First-principles data

crystal, symmetry, system, method, remark, work function [eV]
Ga2Cu3Pd4, "P-3m1, #164", "(10-10) surface, 10.9 Å slab", r²SCAN, -, 4.58
Ti4C2PSe, "P-6m2, #187", "(11-20) surface, 4.8 Å slab", GGA-PBEsol, -, 4.15
Zn5Sc4Sr, "P4/mmm, #123", "(110) surface, 9.6 Å slab", r²SCAN, -, 3.49
MnCrSe4, "P2/m, #10", "two-dimensional crystal, 2 monolayers", r²SCAN+rVV10, -, 5.90
Hf5Te4, "I4/m, #87", "(110) surface, 15.0 Å slab", r²SCAN, -, 3.46
Cu3NiSc4, "P4/mmm, #123", "(110) surface, 9.0 Å slab", GGA-PBEsol, -, 3.49
GaPd2Sr, "P63/mmc, #194", "(10-10) surface, 7.5 Å slab", GGA-PBEsol, -, 3.36
AlAu, "I4/mcm, #140", "(101) surface, 10.5 Å slab", HSE06, -, 4.09
AlV5, "Cmmm, #65", "(100) surface, 8.6 Å slab", LDA, -, 5.22
PdNb2Si2, "P4/mbm, #127", "(101) surface, 12.7 Å slab", HISS, -, 3.90
PdHf2H2, "I4/mmm, #139", "(101) surface, 6.1 Å slab", r²SCAN+SOC, -, 3.46
PtZr2Si2, "Immm, #71", "(100) surface, 3.8 Å slab", HSE12, doubtful, 3.73
AlRu4Ta2Ti, "P4/mmm, #123", "(110) surface, 8.7 Å slab", r²SCAN+SOC, -, 4.62
Co3PdNi6, P21/m, "(010) surface, 3.5 Å film", HSE06, doubtful, 4.45
zirconium disulphide, -, "thin film exposing the (001) face, thickness ~13 Å, Te replacing the outermost S atoms", LDA, -, 5.40
In2S2Se, -, "neutral sulfur vacancy defect in a sheet, 35 atoms/cell", GGA-PBEsol, doubtful, 5.22
Ca4PtAu, P4/mmm, "(101) surface, 16.2 Å film", vdW-DF-C09, -, 1.76
IrBi2, C2/m, "(001) surface, 11.7 Å film", GGA-PBEsol, -, 3.96
NiHf2Ge2, "C2/m, #12", "(010) surface, 3.9 Å slab", SG4, -, 4.29
MoV, -, "thin film exposing the (001) face, film thickness ~12 Å, {100}-oriented with respect to the parent cubic axes, W in place of the outermost Mo", SOGGA, -, 4.31
SnHgCa, "P63mc, #186", "(10-10) surface, 16.6 Å slab", r²SCAN, -, 4.15
CaPt2Ga2, -, "(100) film, about 8 Å thick (on the ordered crystal's own axes)", r²SCAN, -, 3.87
Mg2Rh2Si, P4/mbm, "(100) surface, 9.1 Å film", GGA-PBEsol, -, 3.75
Cu3Au2Pt2, "P-1, #2", "(010) surface, 10.7 Å slab", r²SCAN+SOC, -, 5.16